First-principles data

At the DD-r2SCAN level, interstitial F neighboring interstitial H in alpha-quartz silicon dioxide (P3221) (lowest formation energy configuration for each q) (remark: the pair may not be bound; not checked against measurements) shows a V_rel (q = -2, E_F = VBM) of 26.0 Å3, a charge-state -2 relaxation volume, Fermi level pinned to the conduction band edge of -15.3 Å3, a slope of defect formation energy vs. (001) biaxial tensile strain, charge state -2, Fermi level at VBM of -101 meV/%, a minimum ∂E_form/∂ε over orientations, uniaxial tension along [100] with lateral relaxation, charge state -2, Fermi level at E_v of -46 meV/% and a max. dE_f/dε over orientations (uniaxial stress ∥ [100], tensile ε > 0, q = -2, E_F = E_VBM) of -38 meV/%.
At the B2GP-PLYP-D3(BJ)//ωB97X-D3(BJ) level, gaseous W(OH)3 (name: trihydroxotungsten) (remark: a ground state's spin is unsure) shows an electronic energy of the S = 1/2 state relative to the S = 3/2 state of 0.01 eV.
According to HISS, S substituting for N in β-trisilicon tetranitride (3-fold Si-coordinated N site, mean distance 1.74 Å, total magnetic moment 1 μB for q = -2 and 0 μB for q = -3, metastable configuration for q = -3) (remark: it has rearranged away from the named sites; one charge is never the lowest (negative U); such values missed their lab check) has a vertical transition energy for radiative electron capture, initial charge state -2 of 0.32 eV, an E_opt (vertical), electron photoionization to the conduction band from charge -3 of 2.59 eV, an E_em for hole capture at q = -3 (vertical, if radiative) of 4.04 eV and a vertical hole photoionization energy of the defect in charge state -2 of 6.31 eV.
According to HSE06, Ga on Si's site next to In on Si's site in diamond cubic Si (Fd-3m) (charge -1, spin 1/2, about C3v symmetry, nucleus: Si with 3 Si at 2.34 to 2.35 Å and 1 Ga at 2.37 Å, 2.37 Å from the atom with the most spin, mean of 3 alike) (remark: rough, as it's sensitive to the k-mesh; the isotropic part lacks core polarization) has a ²⁹Si HFC A_xx (principal value of smallest magnitude) of 0.05 MHz, an intermediate-magnitude principal value of the ²⁹Si hyperfine tensor of 0.82 MHz and a ²⁹Si HF tensor principal value A_ii (largest in magnitude) of -6.41 MHz.
According to LAK on r2SCAN geometries, a Ga atom (neighbours O at 1.83, 1.83, 1.84 and 1.85 Å; nearest metal In at 3.04 Å; 4.77 Å from the defect) at an O vacancy (charge +1; the missing O was bonded to 1 Ga and 2 Zn; nearest metals Ga at 1.6 Å, Zn at 1.9 Å, Ga at 3.0 Å, Zn at 3.2 Å and Ga at 3.7 Å) in amorphous InGaZnO4 with a low mass density of 5.53 g cm⁻³ (remark: a learned potential made the glass; this form is never the stable one in HSE06) has a s-channel spin population in the atom's projector augmented-wave sphere of 0.001 electrons, a p-orbital spin population in the atom's PAW sphere of 0.001 electrons and a d-projected spin population within the atomic PAW sphere of 0.001 electrons.
According to HSE06, a Si dangling bond (backed by three Si, a model of the Pb1 centre) with added S near the interface of SiO2 on Si(001) (0.7 Å into the Si from interface 2) (remark: one site in one model; the passivant also bonds to other atoms; this method missed its lab check) has a Fermi-contact term A_iso for S-33, atom of highest spin density, q = 0 of 6.5 MHz.
At the HSE06 level, Er substituting for Si in beta-carborundum (remark: not checked against measurements) shows a PL band width W(300 K) for electron capture by the 0 state of 0.49 eV.
At the r2SCAN on r2SCAN+rVV10 geometries level, a C atom (bonded to 3 H and C; C-C 1.50 Å) of gaseous N,N'-dimethyl-2,4-pentanediimine (enamine) (Hnacnac) (free molecule) shows a Bader charge on C in the ground state of -0.02 e and a q_Bader(C) with the core hole (hole charge included) of -1.15 e.
At the CCSD(T)//ωB97X-D3(BJ) level, the gas-phase dissociative ionization e⁻ + InMe(NH2) → InMe + NH2⁺ + 2 e⁻ (remark: not checked against measurements) shows a 0 K thermochemical threshold energy of 12.72 eV.
According to HSE06 on r2SCAN geometries, an In atom (bonded to 6 O; 3.03 Å from the defect) at interstitial H (charge +1; as a hydroxyl; nearest metals In at 2.4 Å, In at 2.6 Å, In at 2.7 Å, In at 2.7 Å and Ga at 2.9 Å) in amorphous indium-gallium oxide (2:1 In:Ga) (remark: such values missed their lab check, which had only other elements; a learned potential made the glass) has a C_Q (e²qQ/h) of ¹¹⁵In of -220 MHz.
At the LDA on r2SCAN+rVV10 geometries level, a wurtzite GaN(0001) film sandwiched between Ti-terminated TiC(111) electrodes under short-circuit conditions (thickness 8 cation planes, B1-TiC strained in plane to the ferroelectric, atomically sharp interfaces, monodomain) (remark: not checked against measurements; a band edge is near the Fermi level in r2SCAN+rVV10, so carriers may spill into the film) shows an out-of-plane electric field in the film (negative when opposite to the polarization) of 4.4 MV/cm.
At the r2SCAN+rVV10 level, single Ta atom on freestanding pristine monolayer WSe2 in the 1H phase (at its energetically most favourable site) (remark: a lower state that displaces an atom of the sheet isn't counted) shows an atom-to-midplane distance of the sheet of 1.67 angstrom, an atoms-in-molecules (AIM) charge on Ta of 1.14 e, a Hirshfeld-partitioned spin magnetization on Ta of 0.24 Bohr magnetons, a net magnetic moment (spin) of 1 Bohr magnetons, a d_min(Ta–W) of 2.42 angstrom and a d_min(Ta–Se) of 2.42 angstrom.